CaZn3O4 in #121
functional: MACE-MPA-0 (machine-learned potential)
modulus of rigidity (Hill average): 28.62 GPa
E_VRH: 78.91 GPa
C11: 133.0 GPa
C12: 98.50 GPa
C13: 98.15 GPa
C33: 121.5 GPa